Computed values

formula	symmetry	theory	relative permittivity ε_r (electronic contribution, averaged over directions)	n_avg (long-wavelength limit, mean over directions)	optical anisotropy Δn (n_e − n_o)
BeZnTe2	P-4m2, no. 115	GGA-PBEsol	8.237	2.870	0.014